Calculated properties

B6Sc2W (P6/mmm) was studied in PBEsol, where its ΔHf equals -0.8 eV atom⁻¹.
PbSeSnTe (Pmn21) was studied in r2SCAN+rVV10, where its ΔHf equals -0.4 eV atom⁻¹.
Ge2S5SbSc (Cm) was studied in optPBE-vdW, where its ΔHf equals -0.8 eV atom⁻¹.
Within HSE06, Cr6O (P-31m) is found to have a ΔHf of 0.9 eV atom⁻¹.
Within PBEsol+D3(BJ), BaCl4Cs2 (I4/mmm) is found to have a ΔHf of -2.3 eV atom⁻¹.
BaSrC2O6 (P21/m) was studied in PBEsol, where its ΔHf equals -2.3 eV atom⁻¹.
Within PET-OMat-S (machine-learned potential), TiCoAgCu (P4mm) is found to have a ΔHf of -0.1 eV atom⁻¹.
AlGa2In3N6 (Pmm2) was studied in PBEsol, where its ΔHf equals -0.4 eV atom⁻¹.
Sn2SrTe3 (P-3m1) was studied in HSE06 (remark: doubtful: it includes the strain energy of another functional's geometry), where its ΔHf equals -0.8 eV atom⁻¹.
BrCaCl2SbSr2 (P4/mmm) was studied in PBEsol, where its ΔHf equals -1.9 eV atom⁻¹.
BiPY2 (P4/nmm) was studied in LDA (remark: doubtful: it includes the strain energy of another functional's geometry), where its ΔHf equals -0.9 eV atom⁻¹.
Within AM05, chalcopyrite CuGaS2 is found to have a ΔHf of -0.6 eV atom⁻¹.
AlPtTa (Imma) was studied in PBEsol, where its ΔHf equals -0.7 eV atom⁻¹.
Ti2NbIn (P4/mmm) was studied in HSE06 (remark: doubtful: it includes the strain energy of another functional's geometry), where its ΔHf equals -0.2 eV atom⁻¹.
Within PET-OMAD-S+D3(BJ) (machine-learned potential), Cd2STe2Zn (I-4m2) is found to have a ΔHf of -0.4 eV atom⁻¹.
C2NbSi (R3m) was studied in r2SCAN+SOC, where its ΔHf equals 0.0 eV atom⁻¹.
Within MACE-MPA-0 (machine-learned potential), RbK3Na4S4 (I4mm) is found to have a ΔHf of -1.1 eV atom⁻¹.
GaLu2Ni2 (Immm) was studied in HSE06 (remark: doubtful: it includes the strain energy of another functional's geometry), where its ΔHf equals -0.6 eV atom⁻¹.
NiP4Rh3Ru4 (P-43m) was studied in PBEsol, where its ΔHf equals -0.6 eV atom⁻¹.
Within PET-OMat-S (machine-learned potential), AgCuGa2Zr8 (P422) is found to have a ΔHf of -0.2 eV atom⁻¹.
Ca2CdO6S (R-3) was studied in LDA, where its ΔHf equals -2.2 eV atom⁻¹.
Within LDA, AsCuSnTe (R3m) is found to have a ΔHf of -0.1 eV atom⁻¹.
Within HSE06, CdHg2Se3TeZn (Cm) is found to have a ΔHf of -0.5 eV atom⁻¹.
Within r2SCAN, S2Se3Zn5 (R3m) is found to have a ΔHf of -0.9 eV atom⁻¹.